Calculated properties

TASK gives an N dangling bond (backed by two Si) with added H near the interface of SiO2 on Si3N4 (6.6 angstroms inside the Si3N4 (amorphous) from interface 2) (remark: one site in one model; shallow levels aren't counted; a lower structure may be missing) an only stable charge state within the gap of amorphous Si3N4 of 0.00 e.